formula; space group; case; method; remark; result
hexagonal PdAu3; P6_3/mmc, hexagonal; -; DFT-r2SCAN; -; "phonon-limited basal-plane resistivity at 300 K 3.382 uOhm cm; phonon contribution to the c-axis resistivity at 300 K 3.831 uOhm cm; λ 0.139; electron mean free path at 300 K 31.96 nm"
Ti4As5; I4/m; -; PBEsol+DMFT; -; "maximum dynamically screened moment of a d shell in the paramagnetic state 0.099 μB; largest instantaneous d-shell moment m_inst 1.576 μB; quasiparticle mass renormalisation 1.138"
trigonal Al2Fe7; P-3m1, trigonal; (0001) in-plane biaxial strain of +3.6%, no out-of-plane cell relaxation; r²SCAN-L; -; "electronic density of states near the Fermi level (within about 0.2 eV) 0.605 states/eV per atom; spin polarization near the Fermi level -28.49 %; largest single-site spin moment (m_max) 2.495 μB; strain energy Es 32.16 meV atom⁻¹; average of the two in-plane principal stresses (tension taken as positive) 12.79 GPa"
ScAgCuZn; F-43m; -; DFT (LDA); without LO-TO splitting; top zone-centre optical mode 250 1/cm